Computed values

Crystal; Case; Theory; Remark; Segregation energy relative to an interstitial site in bulk Cu (negative = favorable segregation) [eV]
O at the coincidence interface of Cu(111) with N-terminated WC-type TaN(0001); most stable interstitial site, one solute atom per 0.66 nm², matched at 4:3 surface cells, rotated by 30°, TaN strained by -0.6% and -0.6%; r²SCAN; "not checked against measurements; an idealized interface, with no sites tried inside the TaN"; -0.07